First-principles data

SmAu4In intermetallic (space group F-43m, no. 216); r²SCAN; mass per unit volume: 14.21 g/cm^3; density of states at the Fermi energy: 0.106 per eV per atom
rubidium cobalt oxide (RbCo2O6) (space group Fd-3m, no. 227); r²SCAN; mass per unit volume: 4.61 g/cm^3; energy relative to competing phases: 275 meV per atom; cohesive energy: 3.89 eV/atom; density of states at the Fermi energy: 0.58 per eV per atom
magnesium cobalt oxide (Mg5Co2O8) (space group Immm, no. 71); r²SCAN+U; mass per unit volume: 4.18 g/cm^3; energy relative to competing phases: 49 meV per atom
cesium scandium chloride (Cs3ScCl6) (space group P21/c, no. 14); r²SCAN+rVV10; mass per unit volume: 3.10 g/cm^3; energy relative to competing phases: 36 meV per atom; cohesive energy: 3.90 eV/atom
Mg2HfSe4 (space group Fd-3m); r²SCAN+rVV10; mass per unit volume: 5.25 g/cm^3; energy relative to competing phases: 154 meV per atom; cohesive energy: 4.37 eV/atom
potassium manganese scandium sulfide (KMn2ScS4) (space group P-3m1, no. 164); r²SCAN; mass per unit volume: 3.00 g/cm^3; energy relative to competing phases: 24 meV per atom; cohesive energy: 4.45 eV/atom
K2C3O7 (space group P1, no. 1); r²SCAN; mass per unit volume: 2.15 g/cm^3; cohesive energy: 5.34 eV/atom
MnTi4N5 (space group R-3m); r²SCAN; mass per unit volume: 5.44 g/cm^3; cohesive energy: 6.24 eV/atom; density of states at the Fermi energy: 0.35 per eV per atom
cesium iron fluoride (CsFe3F10) (space group P4/mmm, no. 123); r²SCAN+U; mass per unit volume: 3.78 g/cm^3; energy relative to competing phases: 6 meV per atom
ordered Sr0.75Ca0.25Si2 (space group R32, no. 155); r²SCAN; mass per unit volume: 3.19 g/cm^3; energy relative to competing phases: 15 meV per atom; cohesive energy: 4.14 eV/atom; density of states at the Fermi energy: 0.15 per eV per atom
lithium aluminum vanadium oxide (LiAlV4O6) (space group C2/m, no. 12); r²SCAN+U; mass per unit volume: 4.82 g/cm^3
CsMnS2 (space group P-1); r²SCAN; mass per unit volume: 3.37 g/cm^3; energy relative to competing phases: 48 meV per atom; cohesive energy: 3.62 eV/atom
Li3Y2As2P (space group R-3m, no. 166); r²SCAN+rVV10; mass per unit volume: 4.24 g/cm^3; energy relative to competing phases: 9 meV per atom; cohesive energy: 4.24 eV/atom; density of states at the Fermi energy: 0.04 per eV per atom
strontium iron oxide (Sr3Fe3O8) (space group Pmmm, no. 47); r²SCAN; mass per unit volume: 5.41 g/cm^3; energy relative to competing phases: 40 meV per atom; cohesive energy: 5.33 eV/atom; density of states at the Fermi energy: 0.06 per eV per atom
EuAlSiN3 (space group P21, no. 4); r²SCAN; mass per unit volume: 5.69 g/cm^3; energy relative to competing phases: -1 meV per atom; cohesive energy: 5.60 eV/atom
corundum-type Co2O3, non-spin-polarized; GGA-PBE; mass per unit volume: 6.36 g/cm^3; cohesive energy: 4.92 eV/atom [experiment: Co2O3 (phase not stated): density = 5.18 g/cm³ (given as specific gravity)]